Calculated properties

When HfTi₂ (space group C2/m) (+2.4% [001] uniaxial strain) is calculated with DFT (r2SCAN), the density of states within about 0.2 eV of the Fermi level is 0.934 states/eV per atom, the energy relative to the unstrained cell is 4.400 meV/atom and the uniaxial stress, positive in tension is 3.112 GPa. We ran PET-OMAD-S+D3(BJ) (machine-learned potential) on CdPSe₃ (space group R3̄) and found that its volume is 22.5 Å³/atom.